VNbO5 [P4/nmm], +1.5% uniaxial strain along [100] by r2SCAN+rVV10 (remark: doubtful) => mean electron mass 1.53 electron masses
C12H6S6 [C2/c] by PBEsol+D3(BJ) => mean electron mass 3.23 electron masses
ScCuOSe [R-3m] by DFT (PBEsol) => mean electron mass 1.24 electron masses
pyrite-type platinum pernitride by DFT (PBEsol) (remark: doubtful) => mean electron mass 0.71 electron masses
C3F3BrN2S3 [P21/m] by rVV10 => mean electron mass 3.08 electron masses
CsGeO6Cl [P312] by DFT (PBEsol) => mean electron mass 0.71 electron masses
IrBO3 [R-3c] by r2SCAN meta-GGA => mean electron mass 2.10 electron masses
Pb4CaTe5 [R-3m] by TM => mean electron mass 0.18 electron masses
BaSrLaNbO6 [Cm] by DFT (PBEsol) (remark: doubtful) => mean electron mass 1.02 electron masses
KYHfTiO6 [F-43m], at 8 GPa by HSE06 hybrid DFT => mean electron mass 0.49 electron masses
manganese hexafluorotitanate (MnTiF6) [R-3] by DFT (PBEsol) (remark: doubtful) => mean electron mass 2.94 electron masses
Zn3STe2 [P3m1] by DFT (PBEsol) (remark: doubtful: the gap is so narrow that the bands may be inverted) => mean electron mass 0.11 electron masses
sodium bismuth titanate (NaBiTi2O6) [R3], -1.2% equibiaxial strain in (0001) by mBJ => mean electron mass 1.61 electron masses
ScHSSe [Cmc21] by r2SCAN+D3(BJ) => mean electron mass 1.01 electron masses
BaSbO3 [C2/m], +1.5% uniaxial deformation along [001] by r2SCAN meta-GGA (remark: doubtful) => mean electron mass 0.27 electron masses
Mg2HgZnSe3S [Cm] by DFT (PBEsol) => mean electron mass 0.13 electron masses